Computed values

- Si<sub>2</sub>H<sub>6</sub>* on Si-terminated tetragonal WSi<sub>2</sub>(112) precovered with 14.5 Si*/nm², supercell area of 1.24 nm²: rev-vdW-DF2 (remark: the surface itself rearranges; the layer rearranges into a lower form than its reference; an adsorbed state may be short-lived; the search may have missed a lower arrangement of the layer) longest Si-H bond length within the adsorbate 1.50 Å, Si-Si bond length within the adsorbate 2.35 Å